Crystal, Space group, System, Theory, Remark, Highest optical phonon frequency at Γ [cm⁻¹]
Yb4P2O, I4/mmm, -, PBEsol, without LO-TO splitting, 443
tetragonal platinum monosulfide, -, ε_biax = -1.5% in the (001) plane, r2SCAN, without LO-TO splitting, 475
Ti₇W₆O₃₀, P3, -, PBEsol, without LO-TO splitting, 991
Al₂Ti₂O₇, C2/c, -, SevenNet-l3i5 (machine-learned potential), doubtful: it relaxed to a cell whose proportions differ from the given one's by over 8%; without LO-TO splitting, 933
NbAl₈, I4/mmm, -, HSE06, without LO-TO splitting, 306
Nb₃Ru₄Ni, I4/mmm, -, PBEsol, without LO-TO splitting, 263
Ba₂SnTe₅, Cm, -, PET-MAD-S 1.6 (machine-learned potential), without LO-TO splitting, 182
Mn3CoNi12, P4/mmm, -, MEAM (force field), without LO-TO splitting, 318
Na2SiMoN4, I-4, -, PET-OMat-S (machine-learned potential), without LO-TO splitting, 992
CsRbBa₂P₂, P-4m2, -, PBEsol, without LO-TO splitting, 206
CaNiSi₂, R-3m, -, HISS, without LO-TO splitting, 351
Ca₆SO₂F₆, P-31m, -, r2SCAN+D3(BJ)-ATM, without LO-TO splitting, 407
Lu₂InGaC₂O₂, P3m1, -, PBEsol, without LO-TO splitting, 619
Cs2TiI6, Fm-3m, -, PBEsol, without LO-TO splitting, 194
CH₇Ga₃O, P-1, -, rVV10, without LO-TO splitting, 2080
Mn₂Al, I4/mmm, -, PBEsol, without LO-TO splitting, 393